First-principles data

crystal  space group  method  density ρ [g/cm³]  ΔE vs. competing phases [meV/atom]  atomisation energy per atom [eV atom⁻¹]  density of states at the Fermi energy [per eV per atom]
Zr4RuRh  I422, #97  r2SCAN  7.81  47  6.24  0.89